Simulation summary

formula; symmetry; theory; result
Cs2PtHgH6; P-3m1, trigonal; r2SCAN meta-GGA; "energy above the convex hull 74 meV per atom; atomisation energy per atom 2.51 eV per atom; ρ 4.36 g/cm3; SOC-corrected formation energy -0.349 eV per atom"
SrCaAg2Cl6; R3, rhombohedral; r²SCAN+rVV10; V/N 26.3 Å³ per atom
Hf3FeGa3Ge2; P-62m, hexagonal; r2SCAN meta-GGA; "hafnium 5d density of states at the Fermi energy per eV per hafnium atom 0.77; iron 3d density of states at the Fermi energy per eV per iron atom 0.95; gallium 4s density of states at the Fermi energy per eV per gallium atom 0.031; gallium 4p density of states at the Fermi energy per eV per gallium atom 0.15; germanium 4s density of states at the Fermi energy per eV per germanium atom 0.016; germanium 4p density of states at the Fermi energy per eV per germanium atom 0.12"
ScIrAl5; P4/mmm; r2SCAN meta-GGA; ρλ product along the least favorable axis 25.9 ×10⁻¹⁶ Ω m²